Calculated properties

With r2SCAN+rVV10, we obtain for orthorhombic perovskite BaTiO3 (100) covered by cubic CdSe (100) a work of interfacial separation of 0.620 J/m2, a minimum interfacial distance of 2.25 Å and an interfacial dipole of 0.784 eV. With r2SCAN+rVV10, we obtain for cubic ZnTe (100) covered by tetragonal ZnGa2Te4 (100) a work of interfacial separation of 1.29 J/m2, a minimum interfacial distance of 2.58 Å and an interfacial dipole of -0.455 eV. Calculations on cubic ZnSe2 (100) covered by CuAu-type NbIr (110) with r2SCAN+rVV10 (remark: this method failed a lab check: work of separation) yield a work of interfacial separation of 3.13 J/m2. With r2SCAN+rVV10, we obtain for hexagonal WSe2 (0001) covered by rhombohedral AlF3 (10-11) a work of interfacial separation of 0.167 J/m2, a minimum interfacial distance of 3.03 Å and an interfacial dipole of 0.143 eV. Calculations on orthorhombic Al2TiO5 (010) covered by hexagonal Mg (0001) with r2SCAN+rVV10 (remark: this method failed a lab check: work of separation) yield a work of interfacial separation of 0.957 J/m2. Calculations on Pd(111) on Y2SiO5(−111) (X2 oxyorthosilicate structure) with r2SCAN+rVV10 (remark: this method failed a lab check: a work of adhesion's change between two substrates) yield a work of separation (WoS) of 1.20 J/m2, a min(W_sep, 2γ_metal) of 1.20 J/m2 and a contact angle of 112 deg. Calculations on t-ZrO2 (001) covered by tetragonal AgTaF6 (001) with r2SCAN+rVV10 yield a work of interfacial separation of 1.24 J/m2, a minimum interfacial distance of 2.07 Å and an interfacial dipole of -0.482 eV. Calculations on rhombohedral B6As (0001) covered by 3C-Ag (111) with r2SCAN+rVV10 (remark: this method failed a lab check: work of separation) yield a work of interfacial separation of 2.23 J/m2. Calculations on cubic InP (110) covered by trigonal Mg3Nb6O11 (01-12) with r2SCAN+rVV10 yield a work of interfacial separation of 1.44 J/m2, a minimum interfacial distance of 2.27 Å and an interfacial dipole of -0.923 eV. With r2SCAN+rVV10, we obtain for orthorhombic Sr2Sn (100) covered by rhombohedral SrCN2 (01-12) a work of interfacial separation of 0.722 J/m2, a minimum interfacial distance of 2.53 Å and an interfacial dipole of -0.576 eV. With r2SCAN+rVV10, we obtain for B1 MgO (100) covered by cubic InP (100) a work of interfacial separation of 0.699 J/m2, a minimum interfacial distance of 2.27 Å and an interfacial dipole of 1.22 eV. Calculations on cubic CaTe (100) covered by hexagonal BeO (11-20) with r2SCAN+rVV10 yield a work of interfacial separation of 0.371 J/m2, a minimum interfacial distance of 2.76 Å and an interfacial dipole of -0.300 eV. With r2SCAN+rVV10, we obtain for tetragonal InGaAs2 (100) [zincblende (110)] covered by tetragonal InGaP2 (100) [zincblende (110)] a work of interfacial separation of 1.70 J/m2, a minimum interfacial distance of 2.38 Å and an interfacial dipole of 0.115 eV. Calculations on bixbyite Dy2O3 (110) covered by cubic InAs (110) with r2SCAN+rVV10 yield a work of interfacial separation of 0.674 J/m2, a minimum interfacial distance of 2.18 Å and an interfacial dipole of 1.70 eV. With r2SCAN+rVV10, we obtain for tetragonal LaOCl (001) covered by hexagonal Mo2GaC (10-12) (remark: this method failed a lab check: work of separation) a work of interfacial separation of 0.621 J/m2. With r2SCAN+rVV10, we obtain for fcc Cu (110) covered by rhombohedral B13C2 (01-12), fit 4 a work of interfacial separation of 3.26 J/m2, a minimum interfacial distance of 1.95 Å and a contact potential difference Φ(B13C2) − Φ(Cu) of 0.871 eV. Calculations on cubic BaSnO3 (100) covered by hexagonal BaAgP (10-10) with r2SCAN+rVV10 yield a work of interfacial separation of 1.27 J/m2, a minimum interfacial distance of 2.55 Å and an interfacial dipole of -0.0222 eV. Calculations on rhombohedral BaTiF6 (01-12) covered by SiO2 (001) (I-42d), fit 3 with r2SCAN+rVV10 yield a work of interfacial separation of 1.16 J/m2, a minimum interfacial distance of 1.62 Å and an interfacial dipole of 1.02 eV. Calculations on I41/amd Sn(100) on P21/m HfTe3(001) with r2SCAN+rVV10 yield a work of interfacial separation of 0.566 J/m2, a minimum interfacial distance of 3.21 Å and a contact potential difference Φ(Sn) − Φ(HfTe3) of -0.767 eV. Calculations on tetragonal SrTiN2 (001) covered by orthorhombic AgCuS (010) with r2SCAN+rVV10 yield a work of interfacial separation of 0.482 J/m2, a minimum interfacial distance of 3.14 Å and an interfacial dipole of 1.92 eV. With r2SCAN+rVV10, we obtain for cubic LuMg (110) covered by tetragonal Sn (110), fit 2 a work of interfacial separation of 2.21 J/m2, a minimum interfacial distance of 2.92 Å and a contact potential difference Φ(Sn) − Φ(LuMg) of 0.649 eV. Calculations on orthorhombic Al4CO4 (110) covered by hexagonal Ti (0001), fit 2 with r2SCAN+rVV10 (remark: this method failed a lab check: work of separation) yield a work of interfacial separation of 2.10 J/m2. Calculations on cubic PtP2 (100) covered by rhombohedral RbTmO2 (0001) with r2SCAN+rVV10 yield a work of interfacial separation of 0.537 J/m2, a minimum interfacial distance of 3.57 Å and an interfacial dipole of -3.98 eV. With r2SCAN+rVV10, we obtain for monoclinic Bi2Se3O10 (11-1) covered by cubic TiN (100) (remark: this method failed a lab check: work of separation) a work of interfacial separation of 1.18 J/m2.